First-principles data

NiRu$_{4}$Y$_{5}$(110) surface [P4/mmm, no. 123], 9.5 Å thick film | r2SCAN+rVV10 (remark: doubtful) | electronic density of states near the Fermi level (within about 0.2 eV): 0.879 states/eV per atom
Ni$_{6}$SbTe$_{2}$ [I4mm, no. 107] | BEEF-vdW | electronic density of states near the Fermi level (within about 0.2 eV): 0.682 states/eV per atom
AlZnAu$_{2}$La [I$\bar{4}$m2, no. 119] | DFT (r2SCAN) | electronic density of states near the Fermi level (within about 0.2 eV): 0.644 states/eV per atom
GaCuAuSc(110) surface [F$\bar{4}$3m, no. 216], 11.2 Å thick film | EV93 | electronic density of states near the Fermi level (within about 0.2 eV): 0.473 states/eV per atom
AlCu$_{4}$Y$_{5}$ [P4/mmm, no. 123] | DFT-PBEsol | electronic density of states near the Fermi level (within about 0.2 eV): 0.595 states/eV per atom | G$_{H}$: 37.70 GPa | VRH-averaged elastic modulus E: 96.96 GPa | C11: 116.8 GPa | C12: 54.38 GPa | C13: 56.30 GPa
MoTa$_{4}$, film with its surfaces parallel to the (100) planes, roughly 11 Å in thickness, a {210} face of the cubic parent, outermost tantalum substituted with nickel | DFT (r2SCAN) | electronic density of states near the Fermi level (within about 0.2 eV): 0.975 states/eV per atom
Pt$_{3}$Si(100) surface [Pnma, no. 62], 5.5 Å thick film | DFT (r2SCAN) | electronic density of states near the Fermi level (within about 0.2 eV): 0.662 states/eV per atom
Ni$_{3}$Fe$_{2}$Mn$_{5}$ [Cmmm, no. 65] | DFT-PBEsol | electronic density of states near the Fermi level (within about 0.2 eV): 1.021 states/eV per atom | spin polarisation near the Fermi level: 21.34 % | G$_{H}$: 81.74 GPa | VRH-averaged elastic modulus E: 214.8 GPa | largest local magnetic moment (spin contribution): 3.365 μB | VRH Poisson's ratio: 0.314
Ni$_{3}$Mn(0001) surface [R$\bar{3}$m, no. 166], 4.0 Å thick film | DFT (r2SCAN) | electronic density of states near the Fermi level (within about 0.2 eV): 0.699 states/eV per atom | spin polarisation near the Fermi level: -54.23 % | largest local magnetic moment (spin contribution): 3.940 μB
TaMo2 [P4/mmm], (110) surface, 6.7 Å film | r2SCAN+SOC | electronic density of states near the Fermi level (within about 0.2 eV): 1.079 states/eV per atom
La3CoAl3Si2, (10-10) film, about 12 Å thick (on the ordered crystal's own axes), with Sc for the outermost La | DFT (r2SCAN) | electronic density of states near the Fermi level (within about 0.2 eV): 0.536 states/eV per atom
Sn$_{6}$Au$_{2}$Pd(100) surface [C2/m, no. 12], 10.1 Å thick film | hybrid DFT (HSE06) (remark: doubtful) | electronic density of states near the Fermi level (within about 0.2 eV): 0.461 states/eV per atom
Ni$_{7}$Mo$_{6}$(10$\bar{1}$1) surface [R$\bar{3}$m, no. 166], 12.1 Å thick film | DFT (LDA) | electronic density of states near the Fermi level (within about 0.2 eV): 1.290 states/eV per atom
AgPdPt$_{2}$Mg$_{4}$(11$\bar{2}$0) surface [R$\bar{3}$m, no. 166], 11.2 Å thick film | DFT-PBEsol | electronic density of states near the Fermi level (within about 0.2 eV): 0.365 states/eV per atom
AuRh$_{4}$Ti$_{3}$ [R$\bar{3}$m, no. 166] | DFT-PBEsol | electronic density of states near the Fermi level (within about 0.2 eV): 0.741 states/eV per atom | C11: 311.0 GPa | C12: 194.8 GPa | C13: 157.1 GPa | C33: 308.1 GPa | C44: 26.00 GPa
GaCo$_{3}$(100) surface [I4/mmm, no. 139], 5.4 Å thick film | DFT-PBEsol | electronic density of states near the Fermi level (within about 0.2 eV): 1.530 states/eV per atom | spin polarisation near the Fermi level: -70.65 % | largest local magnetic moment (spin contribution): 1.768 μB
Mo$_{3}$V$_{2}$Nb$_{4}$(0001) surface [P$\bar{3}$m1, no. 164], 16.3 Å thick film | hybrid DFT (HSE06) | electronic density of states near the Fermi level (within about 0.2 eV): 0.720 states/eV per atom
CoFeTaTi(110) surface [F$\bar{4}$3m, no. 216], 8.4 Å thick film | DFT (r2SCAN) (remark: doubtful) | electronic density of states near the Fermi level (within about 0.2 eV): 0.734 states/eV per atom | spin polarisation near the Fermi level: 13.32 % | largest local magnetic moment (spin contribution): 1.609 μB
Ni2Cu [I41/amd], (001) surface, 10.5 Å film | DFT (r2SCAN) | electronic density of states near the Fermi level (within about 0.2 eV): 0.899 states/eV per atom | largest local magnetic moment (spin contribution): 0.704 μB
TaSnS4 [C2/m], sheet, 1 layer | r2SCAN+D3(BJ) | electronic density of states near the Fermi level (within about 0.2 eV): 0.407 states/eV per atom
TiCoP [Pnma], (001) surface, 13.5 Å film | r2SCAN+rVV10 | electronic density of states near the Fermi level (within about 0.2 eV): 0.637 states/eV per atom
Ga$_{2}$PdSr [R$\bar{3}$m, no. 166] | HLE17 | electronic density of states near the Fermi level (within about 0.2 eV): 0.812 states/eV per atom | mean Fermi velocity ⟨v$_{F}$⟩: 4.468 10⁵ m/s
Ni$_{4}$Sc$_{5}$Mg [P4/mmm, no. 123] | SG4 | electronic density of states near the Fermi level (within about 0.2 eV): 0.751 states/eV per atom
PtCa$_{2}$P(010) surface [Amm2, no. 38], 6.4 Å thick film | hybrid DFT (HSE06) | electronic density of states near the Fermi level (within about 0.2 eV): 0.475 states/eV per atom